1. monoclinic NaTa(AsO4)2 (space group C2/m, No. 12): r2SCAN shifted to the HSE06 gap refractive index in the long-wavelength limit 1.80, optical permittivity ε_opt 3.23, real part of the complex refractive index at 589 nm 1.83, long-wavelength birefringence 0.038, Δn at 589 nm 0.037, Abbe number 34
2. monoclinic Co2NpBr8 (space group C2/m, No. 12): r2SCAN+U+rVV10 shifted to the HSE06 gap refractive index in the long-wavelength limit 2.02, optical permittivity ε_opt 4.07, real part of the complex refractive index at 589 nm 2.31, long-wavelength birefringence 0.127, Δn at 589 nm 0.311, absorption threshold for vertical transitions at α = 1 μm⁻¹ 2.08 eV
3. K2EuSiSe5 (space group P21/c): r2SCAN+rVV10 shifted to the HSE06 gap refractive index in the long-wavelength limit 2.31, optical permittivity ε_opt 5.34, real part of the complex refractive index at 589 nm 2.80, long-wavelength birefringence 0.426, Δn at 589 nm 0.631, absorption threshold for vertical transitions at α = 1 μm⁻¹ 2.01 eV
4. monoclinic Na3Mn3GeO8 (space group C2/m, No. 12): r2SCAN+U shifted to the HSE06 gap refractive index in the long-wavelength limit 1.91, optical permittivity ε_opt 3.65, real part of the complex refractive index at 589 nm 1.97, long-wavelength birefringence 0.328, Δn at 589 nm 0.371, Abbe number 21
5. rhombohedral LiTl2Pu3O12 (space group R-3m, No. 166): r2SCAN shifted to the HSE06 gap refractive index in the long-wavelength limit 2.30, optical permittivity ε_opt 5.27, real part of the complex refractive index at 589 nm 2.50, long-wavelength birefringence 0.178, Δn at 589 nm 0.359, absorption threshold for vertical transitions at α = 1 μm⁻¹ 2.71 eV
6. tetragonal AgIn5Se8 (space group P-42m, No. 111): r2SCAN+rVV10 shifted to the HSE06 gap refractive index in the long-wavelength limit 2.67, optical permittivity ε_opt 7.14, real part of the complex refractive index at 589 nm 2.90, long-wavelength birefringence 0.034, Δn at 589 nm 0.134, absorption threshold for vertical transitions at α = 1 μm⁻¹ 1.30 eV
7. AgCd2(PO4)2 (space group P-1): r2SCAN shifted to the HSE06 gap refractive index in the long-wavelength limit 1.86, optical permittivity ε_opt 3.46, real part of the complex refractive index at 589 nm 2.00, long-wavelength birefringence 0.260, Δn at 589 nm 0.393, absorption threshold for vertical transitions at α = 1 μm⁻¹ 2.27 eV
8. monoclinic CaVF5 (space group C2/c, No. 15): r2SCAN+U shifted to the HSE06 gap refractive index in the long-wavelength limit 1.46, optical permittivity ε_opt 2.14, real part of the complex refractive index at 589 nm 1.47, long-wavelength birefringence 0.062, Δn at 589 nm 0.066, Abbe number 69